Calculated properties

crystal	symmetry	theory	result
Ag2SnBr6	No. 148	HSE06	calculated band gap 1.99 eV
CuBe3	No. 156	PBE	energy of formation -0.07 eV per atom